| formula | symmetry | system | theory | net magnetization [μB/atom] |
|---|---|---|---|---|
| Ag1 Co2 (110) | No. 139 | 7.5 Å film | GGA-PBEsol | 1.1 |